Simulation summary

Ga<sub>2</sub>AlTe<sub>4</sub> (space group I-42m, no. 121)
functional: PET-OMAD-S (machine-learned potential)
E<sub>form</sub>: -0.2 eV per atom

TiPtCuAl (space group F-43m, no. 216)
functional: mTASK
electronic density of states near the Fermi level (within about 0.2 eV): 0.338 states/eV per atom
mean Fermi velocity ⟨v<sub>F</sub>⟩: 3.058 10⁵ m/s

LaCoNiAs<sub>2</sub> (space group I-4m2, no. 119), (100) facet, 8.1 Å thick
functional: GGA-PBEsol
electronic density of states near the Fermi level (within about 0.2 eV): 0.822 states/eV per atom
spin polarisation near the Fermi level: -13.43 %
maximum local spin moment: 0.538 μ_B

RbGeO<sub>6</sub>I (space group P312, no. 149), (11-20) facet, 5.1 Å thick
functional: HSE06
CBM depth below vacuum: 3.8 eV

La<sub>3</sub>IrPd<sub>2</sub>Sn<sub>3</sub> (space group P-62m, no. 189)
functional: GGA-PBEsol
electronic density of states near the Fermi level (within about 0.4 eV): 0.470 states/eV per atom

Y2NiF8 (space group C2/m)
functional: PBEsol+U
maximum local spin moment: 1.771 μ_B

MnCo2Sn (space group Fm-3m), Pt substituting for Co, 1 in 16
functional: GGA-PBEsol
remark: doubtful
M<sub>tot</sub> per cell: 41.06 μ_B

Fe3GaAl (space group R-3m), Cd substituting for Al, 25% Cd
functional: GGA-PBEsol
electronic density of states near the Fermi level (within about 0.4 eV): 0.826 states/eV per atom
spin polarisation near the Fermi level: -26.37 %
M<sub>tot</sub> per cell: 22.06 μ_B
maximum local spin moment: 1.988 μ_B